Crystal & Symmetry & Case & Method & Remark & Result & measured \\
\hline
MgIn₂SeSTe₂ & #1 & - & GGA-PBEsol & - & lowest optical phonon frequency at Γ (imaginary shown as negative) 52.06 cm⁻¹ & - \\
ScZrRuFe & F-43m & - & PET-OMat-S (machine-learned potential) & - & lowest optical phonon frequency at Γ (imaginary shown as negative) 178.3 cm⁻¹ & - \\
PbGe3Si8 & P3m1 & - & GGA-PBEsol & metallic, and in good metals electrons carry most of the heat; the lattice part leaves out scattering by electrons, so may be too high & lowest optical phonon frequency at Γ (imaginary shown as negative) 35.01 cm⁻¹; mean phonon thermal conductivity κph at 300 K, excluding phonon-isotope scattering 17.79 W/mK & - \\
LaPdCuZn & #160 & - & HSE & - & lowest optical phonon frequency at Γ (imaginary shown as negative) 82.92 cm⁻¹ & - \\
Ag₂Zn₂AlGaTe₆ & #1 & under 1.5 GPa & r²SCAN & - & lowest optical phonon frequency at Γ (imaginary shown as negative) 30.99 cm⁻¹ & - \\
MnNbAl & #194 & - & SevenNet-l3i5 (machine-learned potential) & - & lowest optical phonon frequency at Γ (imaginary shown as negative) 64.12 cm⁻¹ & - \\
HfFeIrAl & #216 & - & HSE & - & lowest optical phonon frequency at Γ (imaginary shown as negative) 189.8 cm⁻¹ & - \\
SrPbWO6 & P312 & - & GGA-PBEsol & - & lowest optical phonon frequency at Γ (imaginary shown as negative) 16.50 cm⁻¹; ⟨ε∞⟩ 5.207; mean long-wavelength refractive index 2.282 & - \\
Sr₃InO & #221 & (001)-plane biaxial strain: +1% & HSE & - & lowest optical phonon frequency at Γ (imaginary shown as negative) 80.02 cm⁻¹ & - \\
SiC (silicon carbide) & #187 & - & r²SCAN+rVV10 & - & lowest optical phonon frequency at Γ (imaginary shown as negative) 63.09 cm⁻¹; isotropic average of the lattice thermal conductivity tensor at 300 K 91.91 W/mK; phonon thermal conductivity κph in the plane normal to c at 300 K 135.2 W/mK; mean phonon thermal conductivity κph at 300 K, excluding phonon-isotope scattering 94.28 W/mK & SiC (6H, P63mc): thermal conductivity 4.9 W/(cm K) (298 K), thermal conductivity 490 W/(m K) (single crystal, in the basal plane, 300 K, high purity) \\
NaLiAgAs & #216 & - & PET-MAD-S 1.6 (machine-learned potential) & - & lowest optical phonon frequency at Γ (imaginary shown as negative) 86.94 cm⁻¹ & - \\
Cu₆TaVTe₈ & #115 & - & r²SCAN & - & lowest optical phonon frequency at Γ (imaginary shown as negative) 38.03 cm⁻¹; isotropic average of the lattice thermal conductivity tensor at 300 K 4.622 W/mK; phonon thermal conductivity κph in the plane normal to c at 300 K 4.534 W/mK; lattice thermal conductivity in the c direction at 300 K 4.797 W/mK; mean phonon thermal conductivity κph at 300 K, excluding phonon-isotope scattering 4.688 W/mK & - \\